Simulation summary

At the r2SCAN level, rhombohedral KSb(PO4)2 (space group No. 148) shows a rigidity modulus of 29.3 GPa, a Young's modulus E of 65.8 GPa, a Poisson ratio (ν) of 0.12, a ρ_calc of 3.47 g/cm^3, an incompressibility K of 22.6 GPa and a universal anisotropy index (5G_V/G_R + K_V/K_R − 6) of 2.8.